First-principles data

Crystal & Symmetry & System & Theory & Theoretical band gap E$_g$ [eV] \\
\hline
W$_3$MoSe$_8$ & #44 & +1.6% (010) biaxial strain, out-of-plane dimension fixed & DFT-PBE & 0.84 \\